Q: What does HSE give for Ca on Hf's site next to Si on Hf's site in monoclinic HfO2 [P21/c] (remark: the host may rearrange around Ca_Hf–Si_Hf(0); the host may rearrange around Ca_Hf(0))?
A: The Eb for (Ca_Hf-Si_Hf)^0 formed from Ca_Hf^0 + Si_Hf^0 (energy released on pairing) is 1.41 eV.